{"compound": "Mg5Ni9P7", "space_group": "P-6", "method": "DFT-r2SCAN", "atomic volume [Å3/atom]": 12.8}
{"compound": "Sm2(CN2)3", "space_group": "#167", "method": "DFT-HSE06", "remark": "4f levels left out", "calculated energy band gap [eV]": 4.99}
{"compound": "chalcopyrite magnesium germanium phosphide", "method": "r²SCAN+rVV10", "ρ [g/cm3]": 3.02, "formation energy ΔEcp relative to the most competing phases [meV per atom]": 12, "cohesive energy (E_coh) [eV atom⁻¹]": 3.64, "measured": "MgGeP2 (sphalerite, F-43m): density = 2.92 g/cm³ (298 K, X-ray)"}
{"compound": "HfSnO4", "space_group": "#65", "system": "neutral O monovacancy (V(O)), O-rich", "method": "DFT-r2SCAN", "defect formation energy [eV]": 4.92}
{"compound": "NaGaCl4", "space_group": "P212121", "method": "DFT-HSE06", "calculated lowest direct bandgap [eV]": 5.89}
{"compound": "Ti2ZnN", "space_group": "#166", "method": "DFT-r2SCAN", "ρ [g/cm3]": 5.63, "formation energy ΔEcp relative to the most competing phases [meV per atom]": 41, "cohesive energy (E_coh) [eV atom⁻¹]": 5.04, "DOS at the Fermi level [per eV per atom]": 0.61}
{"compound": "MnTi2O6", "space_group": "#136", "method": "r²SCAN+U", "elastic shear modulus [GPa]": 121, "Young's modulus [GPa]": 310}
{"compound": "Mg3Fe3(AsO4)4", "space_group": "P21/c", "method": "r²SCAN+U", "magnetization M [μB per atom]": 0.00}
{"compound": "(111) Hf2Be2Tl surface", "space_group": "#127", "method": "DFT-r2SCAN", "E_vac − EF [eV]": 4.21}
{"compound": "K2Mg2O3", "space_group": "#14", "method": "G0W0 from r²SCAN, before the exciton", "one-shot GW bandgap before subtracting the exciton binding energy [eV]": 5.81}
{"compound": "Ba2Ir2O7", "space_group": "#44", "method": "DFT-r2SCAN", "E_form [eV atom⁻¹]": -1.55}
{"compound": "spinel magnesium gallate", "method": "DFT-r2SCAN", "E_form [eV atom⁻¹]": -2.37}
{"compound": "Li2BrCl", "space_group": "#156", "method": "DFT-r2SCAN", "incompressibility [GPa]": 23}
{"compound": "Zr5Ge2As2", "space_group": "#64", "method": "DFT-r2SCAN", "atomic volume [Å3/atom]": 19.5}
{"compound": "NaPaO3", "space_group": "Pnma", "system": "(001) surface", "method": "r²SCAN+rVV10", "γ_surf [J/m2]": 1.24}
{"compound": "(110) Nb3Te surface", "space_group": "#223", "method": "RPBE", "H adsorption energy (RPBE) [eV]": -0.78, "N adsorption energy (RPBE) [eV]": -2.04, "RPBE adsorption energy difference E_ads(H) − E_ads(N) [eV]": 1.265}